Task: estimate the r²SCAN result for orthorhombic Ba1 F6 Pd1 Rb1 in Imma.
Answer: shortest Pd–F distance 1.96 angstrom, shortest Ba–F distance 2.53 angstrom and shortest Rb–F distance 2.78 angstrom